Computed values

crystal	space group	system	theory	remark	result
wurtzite gallium nitride	P63mc	complex of Mg substituting for Ga and Mn substituting for Ga, charge 0, spin 3/2, about Cs symmetry, nucleus: Ga with 4 N at 1.90 to 2.01 Å, 3.23 Å from the atom with the most spin, mean of 2 alike	HSE	-	quadrupole coupling eQVzz/h of ⁶⁹Ga 18.8 MHz; field-gradient asymmetry η 0.74; net spin on the atom (in its Voronoi cell) 0.010 electrons; net s spin on the atom (in its PAW sphere) 0.004 electrons; net p spin on the atom (in its PAW sphere) 0.007 electrons
β-gallium oxide	-	complex of Al substituting for Ga and Ti substituting for Ga, charge 0, spin 1/2, on the Ga site with 6 O at a mean 2.00 Å and the Ga site with 6 O at a mean 2.00 Å, about C1 symmetry, nucleus: Ga with 4 O at 1.83 to 1.87 Å, 3.29 Å from the atom with the most spin	DD-PBE0 on HSE06 geometries	the sign means little, as η is near 1	quadrupole coupling eQVzz/h of ⁶⁹Ga 15.6 MHz